Computed values

## NbNiSi (110) in F-43m, 4.0 Å film
PBE results
average nearest-neighbour interatomic distance: 2.382 angstrom
slab thickness between the outermost nuclei: 2.119 angstrom
separation of the closest pair of atoms: 2.339 angstrom

## 1T-PtTe2 (10-10), 10.5 Å film
PBEsol results
average nearest-neighbour interatomic distance: 2.640 angstrom
slab thickness between the outermost nuclei: 9.028 angstrom
separation of the closest pair of atoms: 2.635 angstrom

## HfSSe in Cm, sheet, 1 layer
r²SCAN+D3(BJ) results
average nearest-neighbour interatomic distance: 2.576 angstrom
thickness d from the bottommost to the topmost atom: 3.214 angstrom
length of lattice vector a: 3.691 angstrom
length of lattice vector b: 19.14 angstrom

## GdFe2Ge2 (100) in I4/mmm, 6.0 Å film
PBEsol results
average nearest-neighbour interatomic distance: 2.414 angstrom
slab thickness between the outermost nuclei: 4.375 angstrom
separation of the closest pair of atoms: 2.226 angstrom

## β-SbO2 (110), 10.1 Å film
r2SCAN results
average nearest-neighbour interatomic distance: 1.972 angstrom
slab thickness between the outermost nuclei: 11.29 angstrom
separation of the closest pair of atoms: 1.830 angstrom

## hcp Co (0001) in P6_3/mmc, 17.8 Å film
PBEsol results
average nearest-neighbour interatomic distance: 2.410 angstrom
slab thickness between the outermost nuclei: 15.77 angstrom
separation of the closest pair of atoms: 2.389 angstrom

## Ga5As4Sb in Cm, (010) surface, 4.1 Å film
PBEsol results
average nearest-neighbour interatomic distance: 2.420 angstrom
slab thickness between the outermost nuclei: 3.101 angstrom
separation of the closest pair of atoms: 2.394 angstrom

## rock-salt AlAs in Fm-3m, (001) surface, 7.9 Å film
r2SCAN results
average nearest-neighbour interatomic distance: 2.572 angstrom
slab thickness between the outermost nuclei: 5.458 angstrom
separation of the closest pair of atoms: 2.508 angstrom

## SnSiC2 (11-20) in P3m1, 6.7 Å film
PBE results
average nearest-neighbour interatomic distance: 1.936 angstrom
slab thickness between the outermost nuclei: 5.852 angstrom
separation of the closest pair of atoms: 1.779 angstrom

## anti-CdI2-type Ti2O (10-10) in P-3m1, 12.9 Å film
PBE results
average nearest-neighbour interatomic distance: 2.093 angstrom
slab thickness between the outermost nuclei: 11.60 angstrom
separation of the closest pair of atoms: 2.001 angstrom

## BiSb3Te6 in Cm, sheet, 2 layers
PBE+D3(BJ) results
average nearest-neighbour interatomic distance: 2.905 angstrom
thickness d from the bottommost to the topmost atom: 9.750 angstrom
average interlayer distance d: 6.125 angstrom

## CsCl-type RuSi (110), 8.3 Å film
PBE results
average nearest-neighbour interatomic distance: 2.494 angstrom
slab thickness between the outermost nuclei: 6.280 angstrom
separation of the closest pair of atoms: 2.445 angstrom

## TiPdSi2 (100) in Pmn2_1, 5.9 Å film
PBEsol results
average nearest-neighbour interatomic distance: 2.487 angstrom
slab thickness between the outermost nuclei: 4.145 angstrom
separation of the closest pair of atoms: 2.434 angstrom

## VMn in Pm-3m, (110) surface, 4.1 Å film
PBE results
remark: doubtful
average nearest-neighbour interatomic distance: 2.331 angstrom
slab thickness between the outermost nuclei: 1.957 angstrom
separation of the closest pair of atoms: 2.331 angstrom

## Ru2PtNi in P3m1, (11-20) surface, 4.0 Å film
PBEsol results
average nearest-neighbour interatomic distance: 2.419 angstrom
slab thickness between the outermost nuclei: 2.702 angstrom
separation of the closest pair of atoms: 2.290 angstrom

## La3Mg, (111) film, about 9 Å thick, with Pt for the outermost La
PBEsol results
average nearest-neighbour interatomic distance: 2.766 angstrom
thickness d from the bottommost to the topmost atom: 5.338 angstrom
dNN between a substituted site and the rest of the film: 2.522 angstrom

## Li2NbBiO6 in R-3, (11-20) surface, 10.5 Å film
PBE results
average nearest-neighbour interatomic distance: 1.958 angstrom
slab thickness between the outermost nuclei: 9.797 angstrom
separation of the closest pair of atoms: 1.777 angstrom

## ScInN2 in P3m1, (11-20) surface, 3.5 Å film
PBEsol results
average nearest-neighbour interatomic distance: 2.017 angstrom
slab thickness between the outermost nuclei: 2.099 angstrom
separation of the closest pair of atoms: 1.994 angstrom

## AlB2-type ScB2 (11-20), 9.4 Å film
PBEsol results
average nearest-neighbour interatomic distance: 1.974 angstrom
slab thickness between the outermost nuclei: 8.012 angstrom
separation of the closest pair of atoms: 1.632 angstrom

## PdSi, (001) film, about 12 Å thick, with Al for the outermost Si
PBEsol results
average nearest-neighbour interatomic distance: 2.419 angstrom
thickness d from the bottommost to the topmost atom: 10.98 angstrom
dNN between a substituted site and the rest of the film: 2.449 angstrom

## BiGaO3 (001) in C2/m, 20.7 Å film
PBE results
average nearest-neighbour interatomic distance: 2.049 angstrom
slab thickness between the outermost nuclei: 18.17 angstrom

## hcp Pt (10-10), 4.8 Å film
PBE results
average nearest-neighbour interatomic distance: 2.755 angstrom
slab thickness between the outermost nuclei: 2.393 angstrom
separation of the closest pair of atoms: 2.755 angstrom

## BiSbTa2Se8, sheet
PBEsol results
average nearest-neighbour interatomic distance: 2.617 angstrom
thickness d from the bottommost to the topmost atom: 3.417 angstrom
length of lattice vector a: 7.069 angstrom
length of lattice vector b: 13.38 angstrom
average bond length from Sb to its 6 closest atoms: 2.852 angstrom
average bond length from Bi to its 6 closest atoms: 2.905 angstrom

## HfZrTi2N2 (100) in Cmmm, 10.4 Å film
PBEsol results
average nearest-neighbour interatomic distance: 2.110 angstrom
slab thickness between the outermost nuclei: 9.428 angstrom
separation of the closest pair of atoms: 1.999 angstrom

## Ga3AsSb2 (11-20) in P3m1, 6.3 Å film
PBEsol results
average nearest-neighbour interatomic distance: 2.549 angstrom
slab thickness between the outermost nuclei: 4.902 angstrom
separation of the closest pair of atoms: 2.433 angstrom

## AlGaAs2 in Cm, (010) surface, 4.0 Å film
LDA results
average nearest-neighbour interatomic distance: 2.382 angstrom
slab thickness between the outermost nuclei: 2.481 angstrom
separation of the closest pair of atoms: 2.378 angstrom

## η-AuSn4 (110) in Ccce, 8.6 Å film
r2SCAN results
average nearest-neighbour interatomic distance: 2.806 angstrom
slab thickness between the outermost nuclei: 7.400 angstrom
separation of the closest pair of atoms: 2.753 angstrom

## Pd4Co2Si3 (010) in Amm2, 5.2 Å film
PBEsol results
average nearest-neighbour interatomic distance: 2.321 angstrom
slab thickness between the outermost nuclei: 4.018 angstrom
separation of the closest pair of atoms: 2.238 angstrom

## Mo2AsP in Pmn21, (100) surface, 8.3 Å film
PBE results
average nearest-neighbour interatomic distance: 2.421 angstrom
slab thickness between the outermost nuclei: 6.907 angstrom
separation of the closest pair of atoms: 2.326 angstrom

## TiNbGe2Si2 (100) in C2, 6.5 Å film
PBE results
average nearest-neighbour interatomic distance: 2.594 angstrom
slab thickness between the outermost nuclei: 4.532 angstrom
separation of the closest pair of atoms: 2.517 angstrom

## KSnAs (10-10) in P6_3mc, 14.2 Å film
r2SCAN results
average nearest-neighbour interatomic distance: 2.891 angstrom
slab thickness between the outermost nuclei: 14.38 angstrom
separation of the closest pair of atoms: 2.634 angstrom

## IrCoSi2 (001) in P2_1, 13.9 Å film
PBE results
average nearest-neighbour interatomic distance: 2.363 angstrom
slab thickness between the outermost nuclei: 12.18 angstrom
separation of the closest pair of atoms: 2.303 angstrom